Computed values

HISS+SOC predicts that the (010) facet of α-Li<sub>2</sub>IrO<sub>3</sub> (12.6 Å thick film) (remark: doubtful: this k-mesh is coarse for a metal) has an electron affinity of 5.5 eV.